{"formula": "Pd5Cu2Sb", "sg": "C2/m, #12", "case": "neutral copper-site vacancy, 32-atom supercell, elemental reference states", "xc": "r²SCAN", "defect formation enthalpy ΔHf [eV]": 1.08}
{"formula": "Ru3GaAl2", "sg": "Cmmm, #65", "case": "neutral ruthenium-site vacancy (next to 6 Al and 2 Ga), 24-atom supercell, elemental reference states", "xc": "vdW-DF-C09", "remark": "doubtful: it includes the strain energy of another functional's geometry", "defect formation enthalpy ΔHf [eV]": 1.56}
{"formula": "TiV2Mn", "sg": "Immm, #71", "case": "neutral manganese-site vacancy, 36-atom supercell, elemental reference states", "xc": "r²SCAN", "defect formation enthalpy ΔHf [eV]": 2.22}
{"formula": "Ti4GaGe7", "sg": "C2, #5", "case": "neutral germanium-site vacancy (site 2 of 5), 48-atom supercell, elemental reference states", "xc": "r²SCAN", "defect formation enthalpy ΔHf [eV]": 0.91}
{"formula": "TaRh2Ni", "sg": "P4/mmm, #123", "case": "neutral nickel-site vacancy, 32-atom supercell, elemental reference states", "xc": "GGA-PBEsol", "defect formation enthalpy ΔHf [eV]": 2.46}
{"formula": "Sc6Sn2Ge", "sg": "P31m", "case": "neutral Sn-on-Sc antisite (12-fold site), 27-atom cell, from the pure elements", "xc": "PET-MAD-S 1.6 (machine-learned potential)", "defect formation enthalpy ΔHf [eV]": 0.47}
{"formula": "Hf2WSi3C6", "sg": "P3m1, #156", "case": "neutral carbon-site vacancy (site 3 of 6), 36-atom supercell, elemental reference states", "xc": "GGA-PBEsol", "defect formation enthalpy ΔHf [eV]": 1.41}
{"formula": "La2TeH4", "sg": "R-3m, #166", "case": "neutral lanthanum-site vacancy, 49-atom supercell, elemental reference states", "xc": "GGA-PBEsol", "defect formation enthalpy ΔHf [eV]": 8.22}
{"formula": "Hf3TaAl2C2", "sg": "P3m1, #156", "case": "neutral carbon self-interstitial, 32-atom supercell, elemental reference states", "xc": "SCAN", "remark": "doubtful: it includes the strain energy of another functional's geometry", "defect formation enthalpy ΔHf [eV]": 0.87}
{"formula": "GeSi5", "sg": "P2/c, #13", "case": "neutral silicon on the germanium site, 48-atom cell, Ge-rich growth conditions", "xc": "PET-OMat-S (machine-learned potential)", "defect formation enthalpy ΔHf [eV]": -0.06}
{"formula": "RhZn15", "sg": "P312", "case": "neutral B interstitial, 48-atom cell, Rh-rich", "xc": "PET-MAD-S 1.6 (machine-learned potential)", "defect formation enthalpy ΔHf [eV]": 2.21}
{"formula": "Sc2InN3", "sg": "P4/mmm, #123", "case": "neutral indium-site vacancy, 48-atom supercell, elemental reference states", "xc": "GGA-PBEsol", "defect formation enthalpy ΔHf [eV]": 4.37}
{"formula": "Y3PtAl3Si2", "sg": "P-62m, #189", "case": "neutral yttrium-site vacancy, 27-atom supercell, elemental reference states", "xc": "r²SCAN", "defect formation enthalpy ΔHf [eV]": 2.84}
{"formula": "Pt2SSe3", "sg": "P3m1, #156", "case": "neutral interstitial hydrogen atom, 24-atom supercell, elemental reference states", "xc": "rev-vdW-DF2", "defect formation enthalpy ΔHf [eV]": 0.66}
{"formula": "Fr3K2AgSb2", "sg": "R-3m, #166", "case": "neutral antimony on the silver site, 32-atom supercell, elemental reference states", "xc": "r²SCAN", "defect formation enthalpy ΔHf [eV]": 0.89}
{"formula": "HfZr3Zn8", "sg": "P3m1, #156", "case": "neutral zirconium-site vacancy (next to 3 Hf, 12 Zn and 1 Zr), 36-atom supercell, elemental reference states", "xc": "r²SCAN", "defect formation enthalpy ΔHf [eV]": 1.77}
{"formula": "Ga8AsSb7", "sg": "P2", "case": "neutral As-on-Ga antisite (site 2 of 4), 32-atom cell, from the pure elements", "xc": "PET-OMAD-S+D3(BJ) (machine-learned potential)", "defect formation enthalpy ΔHf [eV]": 1.21}
{"formula": "CdHg3ZnS5", "sg": "Cm", "case": "neutral H interstitial, 30-atom cell, from the pure elements", "xc": "GGA-PBEsol", "remark": "doubtful", "defect formation enthalpy ΔHf [eV]": 0.97}
{"formula": "HfPd2Si2", "sg": "I4/mmm, #139", "case": "neutral palladium on the hafnium site, 25-atom supercell, elemental reference states", "xc": "r²SCAN", "defect formation enthalpy ΔHf [eV]": 1.91}
{"formula": "Ta4Rh3", "sg": "P6/mmm, #191", "case": "neutral interstitial nitrogen atom, 28-atom cell, Ta-rich growth conditions", "xc": "GGA-PBEsol", "defect formation enthalpy ΔHf [eV]": -0.81}
{"formula": "P2S7", "sg": "P-1", "case": "neutral P vacancy (site 1 of 2), 36-atom cell, P-rich", "xc": "PET-OMat-S+D3(BJ) (machine-learned potential)", "defect formation enthalpy ΔHf [eV]": 1.75}
{"formula": "PtNi4CuAl6", "sg": "P4mm, #99", "case": "neutral aluminum on the nickel site (site 1 of 4), 24-atom supercell, elemental reference states", "xc": "MACE-MPA-0 (machine-learned potential)", "defect formation enthalpy ΔHf [eV]": 2.17}
{"formula": "KNaWO2F4", "sg": "P4/nmm", "case": "neutral W-on-Na antisite, 36-atom cell, from the pure elements", "xc": "GGA-PBEsol", "defect formation enthalpy ΔHf [eV]": 5.05}
{"formula": "FeIr4Co3", "sg": "I4/mmm, #139", "case": "neutral iridium on the cobalt site (next to 4 Fe and 8 Ir), 32-atom supercell, elemental reference states", "xc": "GGA-PBEsol", "defect formation enthalpy ΔHf [eV]": 0.21}